DFT results

We ran hybrid DFT (HSE06) on Au3Si (Pmmm, #47) and found that its average DOS within approximately ±0.2 eV of the Fermi level is 0.266 states/eV per atom and its average vF is 10.41 10⁵ m/s.